1. TaVPt6 [P4/mmm]: DFT-r2SCAN shear modulus 116 GPa, Young's modulus 304 GPa
2. trigonal ordered CrSeI0.5Br0.5 [P3m1, #156]: r2SCAN+rVV10 bulk modulus 32 GPa
3. cubic PaNiSn [F-43m, #216]: DFT-r2SCAN largest atomic moment 0.58 μB, magnetisation 0.15 T, size of the spin polarisation at Fermi level 29 %, lead of parallel spins over the best other order 18 meV per magnetic atom
4. rhombohedral BaCaPd2O5 [R3, #146]: DFT-r2SCAN net moment 0.00 μB/atom
5. cubic Mg3Co2 [P4132, #213], double counting: fixed, bands: pbesol, kelvin: 600: PBEsol+DMFT at 600 K with a fixed double counting, paramagnetic paramagnet's gap by DMFT 0.0 eV, mass enhancement by DMFT 1.94, electronic heat capacity coefficient γ by DMFT, per formula unit 37.9 mJ/(mol K²), paramagnet's largest lasting local moment along one axis by DMFT 0.61 μB, largest instantaneous local moment along one axis by DMFT 1.46 μB
6. MnInO(AsO4) [P21/c]: r2SCAN+U+rVV10 largest atomic moment 4.20 μB, magnetisation 0.00 T, lead of parallel spins over the best other order -17 meV per magnetic atom
7. LiScCr2Si2 [P4mm]: DFT-r2SCAN volume 16.6 Å³/atom
8. monoclinic Ca3RuInP4 [P2/m, #10]: DFT-r2SCAN energy of formation -0.94 eV/atom